First-principles data

PET-OMat-S (machine-learned potential) gives a neutral Ga-on-P antisite (site 2 of 3) in Ga₄P₃Sb (space group R3m) (32-atom supercell, elemental reference states) an E_form of 2.02 eV. HSE06+D3(BJ) gives a neutral I vacancy (site 3 of 4) in BiI (space group P-1) (32-atom cell, Bi-rich) (remark: doubtful: it includes the strain energy of another functional's geometry) an E_form of 1.62 eV. hybrid DFT (HSE06) gives a neutral vacant O site (site 1 of 2) in SrYCr₂O₈ (space group I-4m2) (36-atom supercell, elemental reference states) (remark: doubtful: it includes the strain energy of another functional's geometry) an E_form of 2.91 eV. r²SCAN-L gives a neutral vacant Sb site (4-fold site) in La₂ZrRh₄Sb₃ (space group P-4m2) (30-atom supercell, elemental reference states) (remark: doubtful: it includes the strain energy of another functional's geometry) an E_form of 3.65 eV. MACE-MPA-0 (machine-learned potential) predicts that a neutral Sb-on-As antisite (site 3 of 3) in Al7As3Sb4 (space group R3m) (42-atom cell, from the pure elements) has an E_form of 0.56 eV. hybrid DFT (HSE06) gives a neutral O vacancy (4-fold site) in CaBi2ZrO6 (space group R3) (30-atom cell, from the pure elements) an E_form of 4.05 eV. PET-OMAD-S (machine-learned potential) gives a neutral La vacancy in La2Rh4Ge3Si (space group P-4m2) (30-atom cell, from the pure elements) an E_form of 3.91 eV. DFT (r2SCAN) predicts that the neutral He interstitial in NaLuRuH₆ (space group F-43m) (36-atom supercell, elemental reference states) has an E_form of 1.28 eV. BEEF-vdW predicts that a neutral vacant Ga site (site 2 of 8) in Ga₈P₅As₃ (space group P3m1) (48-atom supercell, elemental reference states) (remark: doubtful: it includes the strain energy of another functional's geometry) has an E_form of 3.91 eV. r²SCAN+rVV10 gives a neutral Li vacancy in LiBaBi (space group P4/nmm) (24-atom cell, from the pure elements) an E_form of 1.47 eV. PET-OMAD-S+D3(BJ) (machine-learned potential) gives a neutral vacant B site (site 3 of 5) in Ga₂B₅N₆As (space group Cm) (42-atom supercell, elemental reference states) an E_form of 3.59 eV. MACE-MPA-0 (machine-learned potential) gives a neutral Zn-on-Ti antisite in Ti2ZnAl3 (space group P63/mmc) (36-atom cell, from the pure elements) an E_form of 1.39 eV. DFT (r2SCAN) gives a neutral vacant Sn site (site 2 of 3) in Sn₅Ge₁₁ (space group P-4m2) (Sn-rich case, periodic cell with 32 atoms) an E_form of 2.77 eV. DFT-PBEsol predicts that a neutral Ag-on-Y antisite (next to 5 Ag and 3 Ga) in Y₄Ag₃Ga (space group R-3m) (32-atom supercell, elemental reference states) has an E_form of 1.06 eV. PET-OMat-S (machine-learned potential) gives a neutral Hf-on-Zr antisite (site 4 of 5) in HfZr5NbN7 (space group R3m) (42-atom cell, from the pure elements) an E_form of -0.05 eV. MACE-MPA-0 (machine-learned potential) predicts that a neutral vacant Al site (site 4 of 4) in YZr₃Al₈ (space group R3m) (36-atom supercell, elemental reference states) has an E_form of 1.75 eV.